r2SCAN gives Sr₂Ga₆Al₇Si (space group Immm, No. 71) (dopants on nearby sites) a shortest distance between the two Si atoms of 2.497 Å. r2SCAN gives Ga7AlSiAs7 (space group P1) (close pair) a shortest distance between the two Si atoms of 3.967 Å. r2SCAN predicts that Cr₁₆Si₂Al₉ (space group C2/m, No. 12) (dopants on nearby sites) has a shortest distance between the two Si atoms of 2.563 Å. PBEsol gives Ni₁₇Si (space group C2/m, No. 12) (mid pair) a shortest distance between the two Si atoms of 3.486 Å. r2SCAN gives La₈SiSb₅Bi₂ (space group Ibam, No. 72) (dopants on nearby sites) a shortest distance between the two Si atoms of 4.625 Å.